Calculated properties

We ran PBEsol (partly with r2SCAN force constants) + T-matrix and Boltzmann transport on C-site Ca in 4H-silicon carbide (Ca_C(h) in 4H, charge state +3, 1 unpaired e⁻, off-center relaxation, phonon scattering by free carriers omitted, orientationally averaged) (remark: the same calculation in r2SCAN missed its lab check on dopants that give free carriers; the defect's scattering is probably a little low; leaves out scattering by the defect's spin or reorientation; may not be converged in the phonon mesh; rough, as it's largely extrapolated to long waves; rough, as its electronic state depends on the k-points) and found that its lattice thermal conductivity at room temperature for a defect concentration of 1 × 10²¹ cm⁻³ is 46.1 W m⁻¹ K⁻¹. We ran RPBE//r2SCAN+rVV10 on the reaction O-H* + SiH2(NEt2)2 → O-SiH2(NEt2)* + HNEt2 (first ligand exchange) on bixbyite In2O3(111) with a bridging hydroxyl coverage of 3.4 OH/nm² (1.78 nm² slab cell) (remark: r2SCAN+rVV10 missed its lab check on barriers; no saddle was found; the barrier from the intact adsorbed state is unknown) and found that its Ea,overall incl. desorption (largest energy increase from any state to a later one) is 0.93 eV. We ran PBEsol on HSE06 geometries on Al on La's site next to Sr on La's site in hexagonal La2O3 [P-3m1] (charge 0, spin 1/2, about C1 symmetry, nucleus: O with 4 La at 2.38 to 2.47 Å, 2.91 Å from the atom with the most spin) (remark: a lower, rearranged state exists) and found that its isotropic part of the ¹⁷O hyperfine tensor is -3.31 MHz, its ¹⁷O dipolar hyperfine coupling T (A∥ = a_iso + 2T) is -9.70 MHz, its ¹⁷O CQ is -1.32 MHz and its N↑ − N↓ in the atom's Voronoi cell is 0.062 electrons. When a Ga atom (with a share of the trapped electrons; neighbours O at 1.81, 1.89 and 1.91 Å; nearest metal In at 2.48 Å; 2.23 Å from the defect) at an O vacancy holding one H (charge -1; as H on metal; the missing O was bonded to 1 In and 2 Ga; nearest metals In at 1.8 Å, Ga at 2.0 Å, Ga at 2.2 Å, Ga at 3.3 Å and Ga at 3.5 Å) in amorphous In-Ga oxide (In:Ga = 1:5) is calculated with r2SCAN meta-GGA (remark: a learned potential made the glass; metals trap two of the electrons, and in HSE06 such forms are almost never as stable as charge +1), the number of s electrons gained within the atom's sphere on introducing the defect is 0.11. When an In vacancy near the interface of Al2O3 on cation-terminated In0.5Ga0.5As(001) (9.3 Å into the In0.5Ga0.5As from interface 2, the lower cation-terminated (001) face of In0.5Ga0.5As against Al2O3, at a site bonded to 4 As) is calculated with HSE06 hybrid DFT (remark: one site in one model; the defect moves or rebonds away from this site; this method missed its lab check; includes rebonding), the ΔQ = (Σ mi ΔR_i²)^½ between charge states +1 and -2 is 23.2 amu^½ Å. When the B–B complex (B_N–B_N) in h-boron nitride (at the measured lattice, charge +1, spin 1/2, about Cs symmetry, nucleus: B with 1 N at 1.33 Å and 2 B at 1.56 to 1.57 Å, 1.56 Å from the atom with the most spin) is calculated with HSE06 hybrid DFT (remark: in a test radical the isotropic part was over 25% off the all-electron value), the a_iso(¹¹B) is -8.56 MHz and the axial part b of the boron-11 hyperfine tensor (where A∥ = a + 2b) is 6.13 MHz. We ran r2SCAN meta-GGA on Mo diffusion via vacancies in Ni3Si (trinickel silicide) [Pm-3m, no. 221] (on the Ni sublattice, in a pair with one Ni vacancy) (remark: not checked against measurements; an upper bound; activation energies built on it missed their lab check) and found that its activation energy for migration in three dimensions is 1.14 eV and its E_saddle,max (solute hops) − E_min (solute–vacancy pair) is 0.70 eV. When scission of the Si-O bond of Si(CH2CH2CF3)(CH3)2-OSiH3 by water in aqueous medium, with Si(CH2CH2CF3)(CH3)2-OSiH3 a cluster model of a silylated oxide or low-k film (microsolvated by 3 additional waters, in pure water, associative channel) is calculated with ωB97M-V/C-PCM//B3LYP-D4 (remark: this method missed its lab check; the change with temperature is unreliable), the log₁₀(k_TST/s⁻¹) per bond (pure H₂O, 80 °C) is -10.6 and the log₁₀(k_TST/s⁻¹) per bond (pure H₂O, 160 °C) is -8.0. When oxygen vacancy (V_O) in amorphous indium gallium oxide with In:Ga = 1:2 (averaged across sites) is calculated with HISS + transition-state theory with r2SCAN prefactors (remark: a learned potential made the glass; not checked against measurements; leaves out hops that are too fast for the theory, which lowers the mean), the log10 of the vacancy jump rate in Hz at 100 °C, lowest-barrier jump, charge state +2 is 1.4, the log10 of the vacancy jump rate in Hz at 250 °C, lowest-barrier jump, charge state +2 is 4.5 and the log10 of the vacancy jump rate in Hz at 400 °C, lowest-barrier jump, charge state +2 is 6.4. When an O vacancy near the interface of orthorhombic Hf0.5Zr0.5O2(100) on amorphous Al2O3 (a-Al2O3 side, 5.1 Å from interface 2, site with 3 Al nearest neighbors) is calculated with HSE06 hybrid DFT (remark: one site in one model; this method missed its lab check), the A_iso(27Al) of the atom with the highest spin population, q = +1 is 718.3 MHz. When a free-standing (001) film of 6 cation layers cut from tetragonal (P42/nmc) ZrO2 (indexed on a 3.6 × 3.6 × 5.2 Å cell, with 1 × (3 O replaced by 2 N) on each face per 26 Å² cell) is calculated with one-shot HSE06 on r2SCAN+rVV10 orbitals and geometries (remark: not checked against measurements; the bare film is only metastable; it may have no barrier to the lower form; only metastable), the reaction energy per 3 O replaced by 2 N in the bare film, consuming NH3 and releasing H2O (negative if favorable) is 5.838 eV and the ionisation energy change ΔIE from the bare film (bulk band-edge reference, two-face average) is -1.98 eV. We ran r2SCAN meta-GGA on Zr diffusion via vacancies in WSi2 (tungsten disilicide) [I4/mmm, no. 139] (on the W sublattice, in a pair with one W vacancy) (remark: this method missed its lab check; may not be converged with the cell's size; an upper bound) and found that its activation energy for diffusion with a frozen-in vacancy concentration is 6.94 eV. When the dissociation of adsorbed Al(CH2CHCH2)(CH3) into adsorbed Al(CH3) and CH2CHCH2 on the Al-terminated Ni2Al3(10-11) surface is calculated with rev-vdW-DF2 (remark: this method missed its lab check), the activation barrier relative to the adsorbed reactant is 0.30 eV. When the reaction of Ga(OH)F(H2O)–OGa(OH)2(H2O) (model compound for Ga2O3) with HF and the H3O⁺ ion that cleaves the Ga–O linkage in water (pathway with the new ligand coordinating to the metal first, 3 additional explicit waters, preformed etchant complex at 1 mol/L) is calculated with ωB97M-V/SMD//B3LYP-D4 (remark: this method missed its lab check; includes the metal's uptake of water; the metal may hold too few waters; forms with a further bridge, which can be much lower, were left out), the reactant-complex free energy at 25 °C, referenced to the free reactants is -57.5 kJ/mol, the free energy of the Ga–F bond-forming transition state TS1 relative to the isolated reactants at 25 °C is -49.9 kJ/mol, the free energy of intermediate 1 (bond not yet cleaved, new ligand other than water bound to the metal) at 25 °C with respect to the separated reactants is -80.5 kJ/mol, the ΔG‡(TS2, H transfer) measured from the separated reactants at 25 °C is -44.2 kJ/mol, the relative free energy of the bond-intact second intermediate bearing a new non-aqua ligand on the metal (25 °C, sum of isolated reactants set to zero) is -45.6 kJ/mol and the Gibbs energy ΔG of the Ga–O bond-breaking transition state TS3 at 25 °C referenced to infinitely separated reactants is -43.1 kJ/mol. When the 2H polytype of MoTe2 (P63/mmc) with niobium replacing 12.5% of the molybdenum (1.6×10²¹ dopant atoms per cm³) (layered crystal in bulk form, neutral dopant superlattice, r2SCAN+rVV10 cell parameters of the undoped host, SOC excluded) is calculated with HSE06 on r2SCAN+rVV10 geometries (remark: not checked against measurements; unreliable, as the coarse k-mesh may polarize the carriers falsely), the exchange splitting of the valence band maximum (minority minus majority spin) is 0.057 eV and the minority-minus-majority spin splitting of the conduction band minimum (CBM) is 0.026 eV. We ran r2SCAN ΔSCF on r2SCAN+rVV10 geometries on an F atom (in F3S, which has no bond to the surface; bonded to S; F-S 1.58 Å) of reacted SF6 (split into F3S (with no bond to the surface), F (on In), F (on As) and F (on Ga)) on clean (110) surface of In0.5Ga0.5As (surface concentration Γ = 0.69 nm⁻²) (remark: its lab check passed, but had no case like this; the alloy is an ordered stand-in; other products may be lower; less sure, as electrons probably drifted into a level that the hole pulls down) and found that its F 1s core-level binding energy (CLBE, from the surface's pre-adsorption vacuum level, aligned to one measured peak) is 692.72 eV. We ran r2SCAN+rVV10 on the band of the N-H stretch of NH bonded to two Si (2 modes per cell) at the reacting site after the step N-H* + HfCl4 → N-HfCl3* + HCl on β-phase Si3N4 (10-10) surface with areal densities of 4.5 NH2/nm² and 4.5 NH/nm² (lateral cell size 1.3 nm²) (remark: not checked against measurements; the product may have lower forms) and found that its infrared intensity per cell for polarization perpendicular to the surface is 7.3 km/mol. We ran harmonic transition-state theory on RPBE//rev-vdW-DF2 on Al/Ru-terminated RuAl(110): Al(Me-amd)(C2H5)2* -> Al(C2H5)2* + Me-amd* (Me-amd: N,N'-dimethylacetamidinate) and found that its base-10 logarithm of the per-site reverse rate constant in s⁻¹ at 300 °C and unit coverages is 5.2 and its log10 of the reactive sticking coefficient at 300 °C is -11.2. We ran r2SCAN on HSE06 geometries on the vacancy–S complex (V_O–S_O) in alpha-quartz silica [P3221, no. 154] (charge +1, spin 1/2, about C1 symmetry, nucleus: O with 2 Si at 1.61 Å, 1.61 Å from the atom with the most spin) (remark: this charge is never the stable one) and found that its ¹⁷O CQ is -5.09 MHz and its N↑ − N↓ in the atom's Voronoi cell is 0.052 electrons. We ran r2SCAN meta-GGA on the Ge-doped (10-13)[1-210] symmetric tilt GB in hcp Ru (1 solute atom per 0.67 nm²) (remark: not checked against measurements; the host has moments that may be an artifact) and found that its free surface segregation energy E_seg (bulk Ru substitutional reference, as-cleaved solute site, exothermic negative) is -2.19 eV. We ran PBEsol at r2SCAN's lattice on the H–La complex (H_i–La_Hf) in HfO2 (hafnium oxide) [Pca21, no. 29] (charge 0, C1 symmetry, local vibrational mode: the 2nd highest of 2, a bend or wag of H across its bond to O) and found that its harmonic frequency is 927 cm-1. When the etch step (*Ge)2GeH2 → the surface without it + GeH2(g) (GeH2 leaving; once the site has reacted with 1 H2) on (2×1)-reconstructed Si0.5Ge0.5(100) surface with each dimer atom terminated by one hydrogen atom (periodic slab with a lateral area of 1.22 nm²) is calculated with r2SCAN+rVV10 (remark: this method missed its lab check on barriers; no saddle was found; one random arrangement of the alloy), the kinetic barrier is 4.02 eV. When an In atom (with a share of the trapped electrons; neighbours O at 2.12, 2.22, 2.29 and 2.38 Å; nearest metal Zn at 2.84 Å; 1.95 Å from the defect) at an O vacancy with one H 3.6 Å away (charge -1; as H on metal; the missing O was bonded to 1 In and 3 Zn; the metals nearest to the vacant site are In at 2.0 Å, Zn at 2.1 Å, In at 2.4 Å, In at 2.6 Å and Zn at 3.1 Å) in amorphous oxide of In and Zn in the atomic ratio 1:1 is calculated with r2SCAN meta-GGA (remark: not checked against measurements; a learned potential made the glass; it may ionize in a larger cell; metals trap two of the electrons, and in HSE06 such forms are almost never as stable as charge +1; without the cell's charged background, about 0.2 eV higher per unit of positive charge; with the core hole its sign may differ), the initial-state In 1s core-level binding energy shift relative to the In average in the defect-free film is 0.28 eV and the initial-state In 1s core-level binding energy shift relative to the same atom in the defect-free structure is -0.09 eV. When Zn-site Mg in ZnTe (zinc telluride) (zero net charge) is calculated with DFT (PBEsol), the nearest-neighbor Mg–Te distance (4 Te atoms) is 2.74 Å and the stretching force constant between magnesium and each of its 4 nearest tellurium atoms is 3.9 eV/Å². When the N–Cu complex (N_O–Cu_Zn) in ZnO (zinc oxide) (charge +3, spin 1/2, about Cs symmetry, nucleus: Zn with 3 O at 1.91 Å, 3.16 Å from the atom with the most spin, mean of 2 alike) is calculated with r2SCAN on HSE06 geometries (remark: may be spin-contaminated; the isotropic part lacks core polarization), the isotropic part of the zinc-67 hyperfine coupling is 5.63 MHz and the ⁶⁷Zn anisotropic hyperfine constant b (A∥ = a + 2b) is 1.49 MHz. When the N–N complex (N_O–N_O) in C-type yttrium oxide (charge +2, spin 1, about C2 symmetry, nucleus: N with 1 N at 1.27 Å and 3 Y at 2.36 to 2.58 Å, part of the defect and with the most spin, mean of 2 alike) is calculated with r2SCAN on HSE06 geometries, the quadrupolar coupling constant CQ for nitrogen-14 is 0.90 MHz and the N↑ − N↓ in the atom's Voronoi cell is 0.847 electrons. When one impact of a neutral 25 eV Ar atom on bare TiN(100) (incident along the normal, aimed at a point 0.1 Å from the highest Ti atom, on a line that passes 0.10 Å from Ti 0.2 Å below the top and 0.10 Å from N 2.2 Å below the top, slab at 0 K, depths below the host's highest atom, negative above it) is calculated with r2SCAN molecular dynamics (remark: one trajectory, not a mean), the projectile kinetic energy Ek at time 46.1 fs is 2.19 eV, the projectile kinetic energy Ek at time 63.2 fs is 2.94 eV, the projectile kinetic energy Ek at time 81.1 fs is 3.17 eV, the projectile kinetic energy Ek at time 97.6 fs is 3.21 eV, the projectile kinetic energy Ek at time 114.8 fs is 3.18 eV and the projectile kinetic energy Ek at time 131.7 fs is 3.16 eV. When the gas-phase dissociation CoCp(NMe3)⁺ → CoCp + NMe3⁺ is calculated with ωB97M-V//ωB97X-D3(BJ) (remark: not checked against measurements), the energy of dissociation at 0 K is 3.54 eV. When a surface O atom (bonded to H and Al, and to In of the adsorbate; accepting an H bond from N, donating an H bond to O; level with the adsorbate-free surface's top heavy atom) beside intact adsorbed InMe3 on AlN(10-10), with one OH on each top Al and one H on each top N (coverage 1.08 per nm²) is calculated with PBEsol ΔSCF on r2SCAN+rVV10 geometries (remark: its lab check passed, but had no case like this; the surface is metastable, as it has a lower form), the O 1s core-level binding energy (CLBE, from the surface's pre-adsorption vacuum level, aligned to one measured peak) is 536.38 eV. We ran rev-vdW-DF2 on an ordered monolayer of the carboxylic acid C7H5F9O2 (R-COOH → RCOO* + ½ H2, R = 1H,1H,2H,2H-perfluorohexyl) on pristine (110) facet of Mo (1-molecule cell, 2.38 molecules/nm²) (remark: this kind of calculation missed its lab check; such tilts were far too large; a carboxylate has bent over, and binds through its carbon too) and found that its tilt angle of the tails relative to the surface normal is 62 deg. When a hydroxyl's O at interstitial H (charge +1) in amorphous InGaZnO_x (In/Ga/Zn molar ratio 1/1/2) is calculated with HSE06 ΔSCF on r2SCAN geometries (remark: a learned potential made the glass; some sites include a lasting rearrangement of the glass), the O 1s XPS BE shift variability between sites (1 SD, n = 34) is 0.42 eV. We ran HSE06 hybrid DFT on the Zn–Ge complex (Zn_Ga–Ge_Ga) in beta-gallium oxide [C2/m, no. 12] (charge +1, spin 1/2, on the Ga site with 4 O at a mean 1.84 Å and the Ga site with 4 O at a mean 1.84 Å, about C1 symmetry, nucleus: Ga with 4 O at 1.81 to 1.91 Å, 1.91 Å from the atom with the most spin) (remark: the isotropic part lacks core polarization) and found that its smallest-magnitude principal value of the ⁶⁹Ga hyperfine tensor is -64.0 MHz, its ⁶⁹Ga principal hyperfine coupling constant (second largest in magnitude) is -65.6 MHz and its ⁶⁹Ga A-tensor eigenvalue of largest magnitude is -67.7 MHz.